First-principles data

Crystal; System; Theory; Remark; Result
hydrogenated amorphous carbon with 36 atomic percent hydrogen (simulated as C96H54); one H2 molecule, at one cell's lowest site, centred 2.39 Å from the nearest atom of the undisturbed glass, closest contact H to H 2.29 Å, at rest; r2SCAN+rVV10; the glass is a bond-switching model; "harmonic wavenumber of the guest with the glass held still (highest mode) 4360 cm-1; harmonic wavenumber of the guest with the glass held still (2nd highest mode) 450 cm-1; harmonic wavenumber of the guest with the glass held still (3rd highest mode) 280 cm-1; harmonic wavenumber of the guest with the glass held still (4th highest mode) 220 cm-1; harmonic wavenumber of the guest with the glass held still (5th highest mode) 190 cm-1; harmonic wavenumber of the guest with the glass held still (6th highest mode) 150 cm-1"
compacted SiO2 glass; one HCl molecule, at one cell's bottleneck, in a ring of 9 Si and 9 O atoms, centred 1.99 Å from the nearest atom of the undisturbed glass, closest contact H to O 1.51 Å; PBE0-D3(BJ) on r2SCAN+rVV10 geometries; "not checked against measurements; the glass is a bond-switching model; for the intact gas, which may also react with the glass; the top is approximate, as no saddle converged"; "barrier to permeation (highest point of the easiest path through the glass, relative to the free gas) 2.23 eV; barrier to diffusion (highest point of the easiest path through the glass, relative to the lowest site) 2.18 eV"
Cr at the Cu(111)/β-Si3N4(0001) coincidence interface; one solute atom per 0.50 nm², matched at 9:1 surface cells, rotated by 0°, Si3N4 strained by -0.3% and -0.3%; RPBE; "the same calculation in r2SCAN missed its lab check; an idealized interface, with no sites tried inside the Si3N4; the conductor would break within itself first; the fracture surfaces are metastable"; Rice-Wang change in the work of separation per solute atom (negative if embrittling) (solute on the Cu fracture surface) 0.71 eV
monoclinic gallium sesquioxide; Li_i, charge +1, no free-carrier scattering, averaged over directions; r2SCAN + T-matrix and Boltzmann transport; "this method missed its lab check on dopants that give free carriers; the defect's scattering is probably a little low"; threshold defect concentration (lowering the lattice thermal conductivity at 300 K by 10%) 7e+19 cm⁻³
H-transfer step from adsorbed CHCH2CHC to the Ir(211) surface, CHCH2CHC* → CCH2CHC* + H*; -; optB88-vdW//rev-vdW-DF2; not checked against measurements; reaction energy (each species adsorbed separately) -0.57 eV
gas-phase dissociation BH3(SMe2) → BH2(SMe2) + H; -; B2GP-PLYP-D3(BJ)//ωB97X-D3(BJ); not checked against measurements; bond dissociation energy at 0 K 3.94 eV
amorphous InGaZnO4 of low density (5.53 g/cm³); "O atom (bonded to 3 Ga; 2.83 Å from the defect) at interstitial H (charge +1; as a hydroxyl; nearest metals Ga at 2.4 Å, In at 2.7 Å, Ga at 2.8 Å, Zn at 2.9 Å and In at 3.5 Å)"; HSE06 on r2SCAN geometries; "such values missed their lab check; a learned potential made the glass"; quadrupole coupling C_Q of ¹⁷O -4.30 MHz
clean W(110); "reaction Mo(MeCp)(CO)2(NO) → Mo(MeCp)(CO)(NO)* + CO* (Mo(MeCp)(CO)2(NO) = dicarbonyl(methylcyclopentadienyl)(nitrosyl)molybdenum) at a full inhibitor layer of acetic acid (bound by AcOH → C2H3O2* + ½ H2; 7.4 per nm²), 1.48 nm² cell, gas at 10 Pa"; transition-state theory on rev-vdW-DF2//r2SCAN+rVV10; "not checked against measurements; the inhibitors move aside, over an unknown barrier; with estimated vibrations"; log10 of the rate constant of the reaction from the adsorbed state in s⁻¹ (250 °C) -10.8